First-principles data

Within DFT-r2SCAN, tetragonal MgMn<sub>3</sub>Al<sub>2</sub>Ge<sub>2</sub> in P-4m2, #115 is found to have an E<sub>compound</sub> − E<sub>competing</sub> phases of 166 meV atom⁻¹ and a total DOS at the Fermi energy of 0.42 per eV per atom.